{"formula": "tetragonal CoK₂O₇V₂", "sg": "P4̄2₁m, tetragonal", "xc": "r²SCAN+U", "depth of the other spin channel's band edge below the valence band maximum [eV]": 0.32, "spin splitting between the conduction band edges [eV]": 0.07}
{"formula": "SrNi2O4", "sg": "P21/m", "xc": "r²SCAN+U", "depth of the other spin channel's band edge below the valence band maximum [eV]": 0.96, "spin splitting between the conduction band edges [eV]": 1.36}
{"formula": "orthorhombic Al₂EuS₂Se₂", "sg": "Cccm, orthorhombic", "xc": "r²SCAN+rVV10", "depth of the other spin channel's band edge below the valence band maximum [eV]": 2.44, "spin splitting between the conduction band edges [eV]": 0.38}
{"formula": "monoclinic CeS₆Sb₃", "sg": "P2₁/m, monoclinic", "xc": "r²SCAN+rVV10", "depth of the other spin channel's band edge below the valence band maximum [eV]": 1.03, "spin splitting between the conduction band edges [eV]": 0.01}
{"formula": "monoclinic CsPuSnTe₃", "sg": "P2₁/m, monoclinic", "xc": "r²SCAN+rVV10", "depth of the other spin channel's band edge below the valence band maximum [eV]": 0.26, "spin splitting between the conduction band edges [eV]": 0.32}
{"formula": "trigonal Cl₆NaPuTl", "sg": "P3̄1c, trigonal", "xc": "r²SCAN+U", "depth of the other spin channel's band edge below the valence band maximum [eV]": 0.02, "spin splitting between the conduction band edges [eV]": 1.08}
{"formula": "CaMn3O(PO4)3", "sg": "P21/m", "xc": "r²SCAN+U", "depth of the other spin channel's band edge below the valence band maximum [eV]": 0.76, "spin splitting between the conduction band edges [eV]": 2.43}
{"formula": "monoclinic EuNaO₈S₂", "sg": "P2₁/m, monoclinic", "xc": "r²SCAN", "depth of the other spin channel's band edge below the valence band maximum [eV]": 0.07, "spin splitting between the conduction band edges [eV]": 3.98}
{"formula": "orthorhombic Ba₇Cl₄CoO₂₁V₆", "sg": "Cmcm, orthorhombic", "xc": "r²SCAN+U", "depth of the other spin channel's band edge below the valence band maximum [eV]": 0.12, "spin splitting between the conduction band edges [eV]": 0.05}
{"formula": "trigonal BiNiO₈V₂", "sg": "P3̄m1, trigonal", "xc": "r²SCAN+U", "depth of the other spin channel's band edge below the valence band maximum [eV]": 0.60, "spin splitting between the conduction band edges [eV]": 2.68}
{"formula": "monoclinic CoO₅Rb₆Zn", "sg": "Cm, monoclinic", "xc": "r²SCAN+U", "depth of the other spin channel's band edge below the valence band maximum [eV]": 0.16, "spin splitting between the conduction band edges [eV]": 0.21}
{"formula": "monoclinic HMnO₉Sr₂V₂", "sg": "P2₁, monoclinic", "xc": "r²SCAN+U", "depth of the other spin channel's band edge below the valence band maximum [eV]": 1.21, "spin splitting between the conduction band edges [eV]": 1.40}
{"formula": "cubic Cl₆Fr₂Mo", "sg": "Fm3̄m, cubic", "xc": "r²SCAN+U+rVV10", "depth of the other spin channel's band edge below the valence band maximum [eV]": 0.67, "spin splitting between the conduction band edges [eV]": 1.19}
{"formula": "triclinic O₉YZr₄", "sg": "P1, triclinic", "xc": "r²SCAN", "depth of the other spin channel's band edge below the valence band maximum [eV]": 4.14, "spin splitting between the conduction band edges [eV]": 0.06}
{"formula": "monoclinic Cl₆MgPu₂", "sg": "C2/m, monoclinic", "xc": "r²SCAN+rVV10", "depth of the other spin channel's band edge below the valence band maximum [eV]": 4.15, "spin splitting between the conduction band edges [eV]": 0.99}
{"formula": "monoclinic I₁₂K₂La₆Os", "sg": "P2₁/c, monoclinic", "xc": "r²SCAN+rVV10", "depth of the other spin channel's band edge below the valence band maximum [eV]": 0.12, "spin splitting between the conduction band edges [eV]": 0.46}
{"formula": "tetragonal Mn₉O₁₆Zn₃", "sg": "P4̄m2, tetragonal", "xc": "r²SCAN+U", "depth of the other spin channel's band edge below the valence band maximum [eV]": 0.13, "spin splitting between the conduction band edges [eV]": 0.00}
{"formula": "cubic Cs₃O₁₆P₃Re₄", "sg": "P4̄3m, cubic", "xc": "r²SCAN", "depth of the other spin channel's band edge below the valence band maximum [eV]": 1.57, "spin splitting between the conduction band edges [eV]": 0.35}
{"formula": "monoclinic vanadium(III) oxyfluoride (VOF)", "sg": "P2/m, monoclinic", "xc": "r²SCAN+U", "depth of the other spin channel's band edge below the valence band maximum [eV]": 3.14, "spin splitting between the conduction band edges [eV]": 1.22}
{"formula": "cubic CaF₆MnRb₂", "sg": "Fm3̄m, cubic", "xc": "r²SCAN+U", "depth of the other spin channel's band edge below the valence band maximum [eV]": 3.10, "spin splitting between the conduction band edges [eV]": 0.30}
{"formula": "Bi2V3(PO4)6", "sg": "P1", "xc": "r²SCAN+U", "depth of the other spin channel's band edge below the valence band maximum [eV]": 1.26, "spin splitting between the conduction band edges [eV]": 0.88}
{"formula": "monoclinic Ag₂F₇Pd", "sg": "C2/c, monoclinic", "xc": "r²SCAN", "depth of the other spin channel's band edge below the valence band maximum [eV]": 0.12, "spin splitting between the conduction band edges [eV]": 0.85}
{"formula": "triclinic Co₃O₈Te", "sg": "P1, triclinic", "xc": "r²SCAN+U", "depth of the other spin channel's band edge below the valence band maximum [eV]": 0.37, "spin splitting between the conduction band edges [eV]": 1.09}
{"formula": "triclinic Ba₂Cu₂F₇", "sg": "P1̄, triclinic", "xc": "r²SCAN+U", "depth of the other spin channel's band edge below the valence band maximum [eV]": 1.89, "spin splitting between the conduction band edges [eV]": 1.96}
{"formula": "hexagonal Co₃Mg₂O₈", "sg": "P6₃mc, hexagonal", "xc": "r²SCAN+U", "depth of the other spin channel's band edge below the valence band maximum [eV]": 0.24, "spin splitting between the conduction band edges [eV]": 0.47}
{"formula": "triclinic Co₃La₄O₁₂Ru", "sg": "P1̄, triclinic", "xc": "r²SCAN+U", "depth of the other spin channel's band edge below the valence band maximum [eV]": 0.05, "spin splitting between the conduction band edges [eV]": 1.23}
{"formula": "Cs3(O2)2", "sg": "Fdd2", "xc": "r²SCAN+rVV10", "depth of the other spin channel's band edge below the valence band maximum [eV]": 0.31, "spin splitting between the conduction band edges [eV]": 3.23}
{"formula": "tetragonal sodium gadolinium tungstate", "sg": "I4̄, tetragonal", "xc": "r²SCAN", "depth of the other spin channel's band edge below the valence band maximum [eV]": 0.03, "spin splitting between the conduction band edges [eV]": 0.06}
{"formula": "monoclinic BrIOU", "sg": "Pc, monoclinic", "xc": "r²SCAN+rVV10", "depth of the other spin channel's band edge below the valence band maximum [eV]": 0.41, "spin splitting between the conduction band edges [eV]": 0.85}
{"formula": "monoclinic BaS₅U₂", "sg": "P2₁/c, monoclinic", "xc": "r²SCAN", "depth of the other spin channel's band edge below the valence band maximum [eV]": 0.75, "spin splitting between the conduction band edges [eV]": 0.83}
{"formula": "trigonal Cl₉Li₂NpRb₃", "sg": "P3̄m1, trigonal", "xc": "r²SCAN+U", "depth of the other spin channel's band edge below the valence band maximum [eV]": 0.02, "spin splitting between the conduction band edges [eV]": 0.68}
{"formula": "NaGdP4O12", "sg": "P21/c", "xc": "r²SCAN", "depth of the other spin channel's band edge below the valence band maximum [eV]": 0.00, "spin splitting between the conduction band edges [eV]": 1.26}